When the gas-phase dissociative ionization e⁻ + GeEtCl3 → GeCl3 + C2H5⁺ + 2 e⁻ is calculated with PBE0-D3(BJ)//ωB97X-D3(BJ) (remark: not checked against measurements), the thermodynamic threshold energy at 0 K is 11.29 eV.

When the ionizing electron collision that splits a free NiBr molecule to give Br + Ni⁺ + 2e is calculated with CCSD(T)//ωB97X-D3(BJ) (remark: not checked against measurements; includes a large, rough spin-orbit shift), the thermodynamic threshold energy at 0 K is 10.97 eV.

We ran PBE0-D3(BJ)//ωB97X-D3(BJ) on the ionizing collision of an electron with a free PtI3 molecule producing PtI2 + I⁺ + 2e (remark: not checked against measurements; includes a large, rough spin-orbit shift) and found that its thermodynamic threshold energy at 0 K is 11.78 eV.

We ran ωB97M-V//ωB97X-D3(BJ) on the reaction YF2(g) + e⁻ → YF⁺(g) + F(g) + 2e⁻ (remark: not checked against measurements) and found that its thermodynamic threshold energy at 0 K is 12.86 eV.

We ran B2GP-PLYP-D3(BJ)//ωB97X-D3(BJ) on the gas-phase dissociative ionization e⁻ + GeH2MeCl → GeHMeCl⁺ + H + 2 e⁻ (remark: not checked against measurements) and found that its thermodynamic threshold energy at 0 K is 10.83 eV.

We ran B2GP-PLYP-D3(BJ)//ωB97X-D3(BJ) on the gas-phase ion-pair formation e⁻ + TaF4(OSiMe3) → TaF3(OSiMe3)⁺ + F⁻ + e⁻ (remark: not checked against measurements) and found that its thermodynamic threshold energy at 0 K is 9.03 eV.

We ran B2GP-PLYP-D3(BJ)//ωB97X-D3(BJ) on the gas-phase dissociative ionization e⁻ + Si(CH2Ph)(OMe)3 → Si(OMe)3 + CH2Ph⁺ + 2 e⁻ (remark: not checked against measurements) and found that its thermodynamic threshold energy at 0 K is 10.73 eV.

We ran r²SCAN-D4//ωB97X-D3(BJ) on the ionizing collision of an electron with a free HNO molecule producing NH + O⁺ + 2e (remark: not checked against measurements) and found that its thermodynamic threshold energy at 0 K is 18.61 eV.

We ran B2GP-PLYP-D3(BJ)//ωB97X-D3(BJ) on the gas-phase dissociative ionization e⁻ + NiPr2 → NiPr⁺ (rearranged) + iPr + 2 e⁻ (parent molecule: diisopropylaminyl radical) (remark: not checked against measurements) and found that its thermodynamic threshold energy at 0 K is 9.39 eV.

When the gas-phase dissociative electron attachment e⁻ + Fe(CO)4 → Fe(CO)3⁻ + CO is calculated with CCSD(T)//ωB97X-D3(BJ) (remark: not checked against measurements; a ground state's spin is unsure; spin-contaminated), the thermodynamic threshold energy at 0 K is -0.14 eV.

When the gas-phase ion-pair formation e⁻ + IrCp(C4H6) → IrCp⁻ + 1,3-C4H6⁺ + e⁻ (ligand: butadiene) is calculated with B2GP-PLYP-D3(BJ)//ωB97X-D3(BJ) (remark: not checked against measurements), the thermodynamic threshold energy at 0 K is 12.69 eV.

We ran PBE0-D3(BJ)//ωB97X-D3(BJ) on the gas-phase ion-pair formation e⁻ + SiF3(hfac) → SiF3⁺ + hfac⁻ + e⁻ (hfac: hexafluoroacetylacetonato) (remark: not checked against measurements) and found that its thermodynamic threshold energy at 0 K is 9.70 eV.